According to DFT (r2SCAN), an O atom (neighbours In at 2.10 Å (which has 5 O), In at 2.11 Å (3 O), In at 2.29 Å (6 O); 2.41 Å from the defect) at an O vacancy (charge 0; the missing O was bonded to 4 In; nearest metals In at 1.7 Å, In at 2.4 Å, In at 2.5 Å, In at 2.8 Å and Zn at 3.7 Å) in amorphous In-Zn oxide (In:Zn = 2:1) (remark: not checked against measurements; a learned potential made the glass; includes a lasting rearrangement of the glass; with the core hole its sign may differ) has an initial-state O 1s binding-energy shift (relative to its element's mean in the defect-free film) of -0.17 eV and an initial-state O 1s binding-energy shift (relative to the same atom without the defect) of 0.66 eV.